| Formula | Symmetry | System | Method | Remark | Substitution energy [eV] |
|---|---|---|---|---|---|
| triclinic KGeTe3 | No. 2 | substitutional barium impurity at the potassium site, substitution level 1/6 | PBEsol | - | -1.40 |
| tetragonal CuSrAs | No. 109 | substitutional lanthanum impurity at the strontium site, substitution level 1/10 | r2SCAN | - | -0.42 |
| Y3Rh3In2 | P63/mcm | Sn substituting for In, 1 in 8 | r2SCAN+D3(BJ) | doubtful: it includes the strain energy of another functional's geometry | -0.11 |
| cubic IrBaNaH6 | No. 216 | substitutional manganese impurity at the iridium site, substitution level 1/4 | PET-OMat-S (machine-learned potential) | - | 2.42 |
| HfGe2 | C2/c | Sn substituting for Ge (8-fold site), 1 in 20 | r2SCAN+D3(BJ)-ATM | doubtful: it includes the strain energy of another functional's geometry | 0.55 |
| HfZrNb2Si2 | I4mm | Ge substituting for Si (next to 4 Hf, 4 Nb and 1 Zr), 1 in 10 | PBEsol | - | 0.15 |
| orthorhombic Pb3O4 (lead tetroxide) | No. 55 | substitutional lithium impurity at the lead site (site 1 of 2), substitution level 1/12 | HSE06 | doubtful: it includes the strain energy of another functional's geometry | 3.46 |
| tetragonal Ir5Sc4Y | No. 123 | substitutional tantalum impurity at the scandium site (8-fold site), substitution level 1/16 | PET-OMAD-S (machine-learned potential) | - | 0.88 |
| Cu2ZnGeTe4 | I-4 | Co substituting for Zn, 1 in 4 | r2SCAN | - | 0.91 |
| rhombohedral ordered Mg0.125Zn0.875O | No. 160 | substitutional tin impurity at the zinc site (site 4 of 7), substitution level 1/21 | r2SCAN+rVV10 | - | 1.89 |
| rock-salt tin(II) selenide | - | substitutional tantalum impurity at the tin site, substitution level 1/16 | r2SCAN+rVV10 | doubtful | 1.83 |
| rhombohedral In2ScNaCl6 | No. 146 | substitutional mercury impurity at the indium site (site 2 of 2), substitution level 1/8 | HSE06 | - | 1.67 |
| Hf4S2Se5Te | Pm | Bi substituting for Se (site 4 of 5), 1 in 20 | rVV10 | - | 2.71 |
| orthorhombic Al3Ca4Si | No. 25 | substitutional gallium impurity at the silicon site, substitution level 1/4 | r2SCAN | - | 0.17 |
| tetragonal Sn2Rh | No. 140 | substitutional silicon impurity at the rhodium site, substitution level 1/8 | PBEsol | doubtful | 2.19 |
| cubic CuRhIrSi | No. 216 | substitutional palladium impurity at the copper site, substitution level 1/8 | HSE06 | - | 1.24 |
| hexagonal AlMnLa3S7 | No. 173 | substitutional zinc impurity at the manganese site, substitution level 1/4 | PET-OMat-S (machine-learned potential) | not the ground state | 0.00 |
| tetragonal AlNi2O4 | No. 141 | substitutional silicon impurity at the aluminum site, substitution level 1/4 | r2SCAN+rVV10 | - | -0.58 |
| chalcopyrite-type CuPN2 | - | substitutional hafnium impurity at the copper site, substitution level 1/10 | PET-OMat-S (machine-learned potential) | - | 1.19 |
| cubic Cr2Ta | No. 227 | substitutional iridium impurity at the chromium site, substitution level 1/16 | r2SCAN-L | doubtful: it includes the strain energy of another functional's geometry | -0.60 |
| monoclinic IrLaSr | No. 11 | substitutional platinum impurity at the iridium site, substitution level 1/8 | HSE06 | - | -1.20 |
| hexagonal WSSe | No. 187 | substitutional molybdenum impurity at the tungsten site (next to 6 S), substitution level 1/8 | PET-OMat-S+D3(BJ) (machine-learned potential) | - | -0.19 |
| ScRh3C | Pm-3m | Mg substituting for Sc, 1 in 8 | PBEsol | - | 1.15 |
| orthorhombic Al6Ni4CoRh | No. 25 | substitutional gold impurity at the nickel site (site 4 of 4), substitution level 1/8 | BEEF-vdW | doubtful: it includes the strain energy of another functional's geometry | 1.25 |